Simulation summary

HSE gives a (100) film of NbMo2Al8 (roughly 14 angstroms thick, using the ordered phase's crystallographic axes, outermost aluminum atoms replaced by copper) a calculated Eg of 0.00 eV.
HSE predicts that the (110) surface of Y3AlN [Cmcm] (13.6 Å film) has a calculated Eg of 0.00 eV.
r²SCAN gives the (001) face of Ca3InGa [#63] (film 7.9 angstroms in thickness) a calculated Eg of 0.00 eV.
PBEsol+DMFT predicts that the (10-10) face of MgYNi2Ga2 [#164] (film 3.6 angstroms in thickness) has a calculated Eg of 0.00 eV.
GW (G₀W₀@r²SCAN) gives MgMnSe2 [#115] a calculated Eg of 2.57 eV.
HISS predicts that Ca2Mg2Cu [#166] has a calculated Eg of 0.00 eV.
GAM gives LaIrAs2 [#166] a calculated Eg of 0.00 eV.
As measured, bulk Ag3Sn (Pmmn) has a band gap of 0 eV (a metal, no gap). r²SCAN+rVV10 predicts that the (0001) face of Ag3Sn [#194] (film 9.5 angstroms in thickness) has a calculated Eg of 0.00 eV.
Experiment gives bulk Cs2O (R-3m) a band gap of 2.0 eV. GGA-PBEsol gives the (11-20) face of anti-CdCl2-type caesium oxide (film 6.2 angstroms in thickness) a calculated Eg of 0.85 eV.
LAK gives the (100) face of Pb2Cd2SnSe5 [#166] (film 10.7 angstroms in thickness) a calculated Eg of 0.41 eV.
GGA-PBEsol gives SnGeTe3 [Ima2] a calculated Eg of 0.00 eV.
HSE12 gives SrZnBiH [#156] a calculated Eg of 1.33 eV.
optB88-vdW gives the (11-20) face of Cs4ZnAs2 [#166] (film 6.2 angstroms in thickness) (remark: doubtful: the pseudopotential, basis or grid may have caused an error) a calculated Eg of 0.94 eV.
HSEsol predicts that the (100) face of MnAuAg [#107] (film 5.0 angstroms in thickness) has a calculated Eg of 0.00 eV.
HSE gives the (100) surface of PdZn3 [I4/mmm] (5.5 Å film) a calculated Eg of 0.00 eV.
HISS gives a sheet of WSnS4 [Pmmn] (2 layers) a calculated Eg of 0.00 eV.
r²SCAN+D3(BJ) gives the (010) surface of LaY2ScO6 [Cm] (5.6 Å film) a calculated Eg of 3.05 eV.
HSE predicts that CdHfF6 [Fm-3m] has a calculated Eg of 8.01 eV.
HSE predicts that Li2BaSiSSe3 [#8] has a calculated Eg of 2.95 eV.
Measurements on bulk GaAs0.5Sb0.5 (alloy, F-43m) find a band gap of 0.81 eV. HISS predicts that the (100) face of Ga2AsSb [#31] (film 10.4 angstroms in thickness) has a calculated Eg of 1.42 eV.
HSE gives Cd2HgS3 [#36] a calculated Eg of 1.58 eV.
r²SCAN+D3(BJ) predicts that a sheet of titanium monotelluride [#129] (thickness of 3 layers) has a calculated Eg of 0.00 eV.
HSE12 predicts that Co4Ga3Ge [P4/mmm] has a calculated Eg of 0.00 eV.
HSE predicts that the (11-20) face of Cu3Al [#156] (film 6.6 angstroms in thickness) has a calculated Eg of 0.00 eV.
HSE gives a (100) film of RuIn3 (ca. 10 Å thick, outermost indium exchanged for thallium) a calculated Eg of 0.00 eV.
HSE12s gives a sheet of HfSTe [P3m1] (1 layer) a calculated Eg of 0.46 eV.
LDA predicts that the (11-20) surface of CaSn2 [R-3m] (11.1 Å film) has a calculated Eg of 0.00 eV.
HSE gives the (11-20) face of Li2SrSe2 [#164] (film 8.6 angstroms in thickness) a calculated Eg of 3.54 eV.
HSE predicts that MgYPt2Si2 [#164] has a calculated Eg of 0.00 eV.
When BaSnO3 (Pm-3m) is measured, the band gap is 3.1 eV (perovskite). GGA-PBEsol gives cubic barium stannate [#221] a calculated Eg of 0.82 eV.
HISS+SOC gives the (11-20) face of lithium niobite [#160] (film 5.8 angstroms in thickness) a calculated Eg of 0.92 eV.
rev-vdW-DF2 predicts that a (100) film of Pt2Al (thickness: approx. 11 Å) has a calculated Eg of 0.00 eV.